Calculated properties

| crystal | symmetry | method | remark | enthalpy of formation [eV per atom] | experimental value |
|---|---|---|---|---|---|
| SnSr4S5 | I4/m, no. 87 | DFT (LDA) | - | -1.95 | - |
| BaGe7P12 | R-3 | DFT (r2SCAN) | - | -0.22 | - |
| SiGe5O12 | Cm, no. 8 | DFT-PBEsol | - | -1.77 | - |
| Ga3AlGe4Se4 | Pm, no. 6 | r²SCAN+D3(BJ) | - | -0.48 | - |
| Y2S3 (yttrium sulfide) | Pnma, no. 62 | DFT (r2SCAN) | - | -2.43 | Y2S3 (P21/m): formation enthalpy -1180 kJ/mol (298 K) |
| IrY3O7 | C222_1, no. 20 | DFT-PBEsol | not the ground state | -2.79 | - |
| AlTi2 | P6_3/mmc, no. 194 | DFT-PBEsol | - | -0.31 | - |
| SnTi2TaS8 | P2/m, no. 10 | rev-vdW-DF2 | - | -1.11 | - |